With DFT (r2SCAN), we obtain for a Zn atom (neighbours O at 1.92, 1.96 and 1.98 Å; H at 1.76 Å; nearest metal Ga at 2.96 Å; 1.76 Å from the defect) at interstitial H (charge -1; as H on metal; nearest metals Zn at 1.8 Å, In at 1.8 Å, Ga at 2.6 Å, Zn at 2.9 Å and Zn at 3.0 Å) in In-Ga-Zn oxide (amorphous, 1:3:2 metal atomic ratio) (remark: not checked against measurements; a learned potential made the glass; usually not the lowest form at this charge; without the cell's charged background, about 0.2 eV higher per unit of positive charge; with the core hole its sign may differ) an initial-state Zn 1s core-level binding energy shift relative to the Zn average in the defect-free film of 0.19 eV and an initial-state Zn 1s core-level binding energy shift relative to the same atom in the defect-free structure of 0.41 eV.
With PBE0-D3(BJ)/SMD//B3LYP-D4, we obtain for the aqueous oxidation of the Si-Si bond of Si(SiH3)2(OH)-SiH3 (a cluster model of silicon) by Br2 (3 further explicit waters, etchant at 1 mol/L, one-step oxidation) (remark: this method missed its lab check) a Gibbs energy of the transition state relative to the separated reactants (2 Si-Br bonds form, Si-Si breaks and Br-Br breaks, 25 °C) of 51.5 kJ/mol and a Gibbs free energy of the product complex relative to the separated reactants at 25 °C of -300.8 kJ mol⁻¹.